Computed values

[DFT (r2SCAN)] YbRh2Ge2 (I4/mmm): mean Bader charge on ytterbium atoms = 1.49 e, mean Bader charge on rhodium atoms = -0.65 e, mean Bader charge on germanium atoms = -0.10 e
[DFT (r2SCAN)] ordered Nb3Sn0.75Ge0.25 (Pmmm): mean Bader charge on niobium atoms = 0.34 e, mean Bader charge on tin atoms = -0.99 e, mean Bader charge on germanium atoms = -1.12 e